tetragonal ordered W0.5Mo0.5Si2 (P4/mmm) | GGA-PBEsol | density of electronic states g(E) within roughly 0.2 eV on either side of the Fermi level 0.087 states/eV per atom | intraband plasma frequency ω_p (isotropic average) 2.561 eV | in-plane Drude plasma frequency 2.386 eV | bare c-axis plasma frequency ω_p,c 2.879 eV | direction-averaged ρλ 49.49 10⁻¹⁶ Ω m² | resistivity–mean free path product in the basal plane 55.10 10⁻¹⁶ Ω m²
orthorhombic Ge3Si11 (Imm2) | GGA-PBEsol | average volume per atom 20.6 Å^3/atom